{"compound": "C1 Si4", "space_group": "C2/m", "system": "(010) face, 3.5 Å film", "method": "DFT-PBEsol", "surface energy γ [J m-2]": 0.9}
{"compound": "CuSe2", "space_group": "Pnnm", "system": "(100) surface, 12.5 Å film", "method": "DFT-PBE", "remark": "doubtful: it includes the strain energy of another functional's geometry", "surface energy γ [J m-2]": 0.3}